Relaxed structures from a DFT study of the gas-phase reaction Ru(cymene) + C6H5OH → RuH(OC6H5)(cymene); second reactant: a molecular model of a phenolic hydroxyl, surface modeled: an oxidised carbon mask, or a resist, cymene: p-cymene

They can include metastable forms and fragments. Learned potentials proposed many of the starting structures.

A free molecule (16 C, 20 H, 1 O and 1 Ru atoms, singlet), relaxed in ωB97X-D3(BJ):
38
pbc="F F F"
Ru 0.981 -1.539 0.183
C 4.281 -1.808 0.164
H 4.299 -1.999 1.247
H 4.308 -2.777 -0.353
H 5.189 -1.243 -0.103
C 3.051 -1.031 -0.218
C 2.38 -1.252 -1.441
H 2.724 -2.037 -2.116
C 1.142 -0.599 -1.704
H 0.581 -0.896 -2.591
C 0.642 0.463 -0.867
C -0.638 1.219 -1.18
H -1.15 1.372 -0.216
C -1.59 0.445 -2.094
H -2.563 0.958 -2.136
H -1.204 0.382 -3.124
H -1.766 -0.574 -1.719
C -0.294 2.593 -1.772
H 0.338 3.18 -1.087
H 0.249 2.485 -2.725
H -1.213 3.169 -1.967
C 1.326 0.704 0.326
H 0.91 1.408 1.049
C 2.447 -0.114 0.696
H 2.882 -0.002 1.692
H 1.31 -3.111 0.292
O -0.628 -1.95 1.19
C -1.492 -0.967 1.508
C -1.154 0.025 2.446
H -0.179 -0.036 2.937
C -2.048 1.055 2.74
H -1.768 1.819 3.471
C -3.296 1.115 2.113
H -3.993 1.924 2.342
C -3.646 0.113 1.202
H -4.626 0.138 0.715
C -2.761 -0.922 0.905
H -3.028 -1.71 0.196

The reactants' complex (16 C, 20 H, 1 O and 1 Ru atoms, triplet), relaxed in ωB97X-D3(BJ):
38
pbc="F F F"
Ru 0.438 -0.312 0.515
C 3.43 1.356 0.815
H 4.027 0.477 0.534
H 3.396 1.41 1.913
H 3.95 2.255 0.444
C 2.041 1.269 0.237
C 0.927 1.823 0.92
H 1.075 2.299 1.891
C -0.388 1.732 0.372
H -1.229 2.159 0.925
C -0.624 1.111 -0.886
C -2.025 1.089 -1.47
H -2.719 1.081 -0.61
C -2.318 -0.155 -2.311
H -2.096 -1.071 -1.745
H -3.381 -0.176 -2.599
H -1.73 -0.16 -3.243
C -2.278 2.376 -2.269
H -2.115 3.271 -1.649
H -3.311 2.405 -2.653
H -1.592 2.435 -3.13
C 0.489 0.525 -1.546
H 0.343 -0.014 -2.483
C 1.8 0.595 -0.993
H 2.631 0.119 -1.518
O -2.27 -1.81 0.763
H -2.703 -1.118 1.279
C -0.942 -1.846 1.12
C -0.014 -2.514 0.275
H -0.372 -2.888 -0.687
C 1.213 -3.026 0.831
H 1.849 -3.662 0.212
C 1.59 -2.681 2.132
H 2.516 -3.078 2.557
C 0.805 -1.798 2.877
H 1.116 -1.47 3.871
C -0.427 -1.284 2.327
H -1.104 -0.725 2.981

A free molecule (16 C, 20 H, 1 O and 1 Ru atoms, singlet), relaxed in ωB97X-D3(BJ):
38
pbc="F F F"
Ru -0.257 0.788 0.189
C -2.871 0.264 -1.824
H -3.44 -0.205 -1.008
H -3.175 1.318 -1.899
H -3.139 -0.242 -2.766
C -1.393 0.148 -1.566
C -0.856 -1.032 -0.951
H -1.544 -1.812 -0.614
C 0.513 -1.146 -0.665
H 0.882 -2.014 -0.115
C 1.404 -0.053 -0.927
C 2.853 -0.151 -0.486
H 2.87 -0.884 0.338
C 3.404 1.166 0.066
H 4.413 1.005 0.477
H 3.492 1.933 -0.721
H 2.755 1.552 0.865
C 3.707 -0.696 -1.638
H 3.324 -1.661 -2.004
H 4.75 -0.841 -1.314
H 3.711 0.009 -2.487
C 0.899 1.094 -1.596
H 1.553 1.942 -1.795
C -0.496 1.19 -1.906
H -0.888 2.112 -2.339
H -0.304 2.353 0.464
O 0.58 0.713 2.141
C -0.584 0.131 2.249
C -0.723 -1.28 2.535
H 0.177 -1.824 2.83
C -1.943 -1.891 2.436
H -2.035 -2.958 2.663
C -3.105 -1.161 2.034
H -4.067 -1.674 1.957
C -3.015 0.19 1.814
H -3.916 0.768 1.586
C -1.766 0.883 1.918
H -1.767 1.963 2.056
